With HSE, we obtain for an O vacancy near the interface of monoclinic ZrO2(001) on amorphous SiO2 (m-ZrO2, 1.8 Å from interface 2, 3×Zr coordination) (remark: one site in one model; this method missed its lab check) an optical level for charge +1 to 0, above the valence-band maximum of monoclinic ZrO2 of 5.14 eV, a lattice relaxation energy following the vertical +1 → 0 transition of 0.96 eV, an optical level for charge 0 to +1, above the valence-band maximum of monoclinic ZrO2 of 3.15 eV, a lattice relaxation energy following the vertical 0 → +1 transition of 1.03 eV and an offset ΔQ of the potential energy minima in the configuration coordinate diagram, +1/0 of 2.8 amu^½ Å.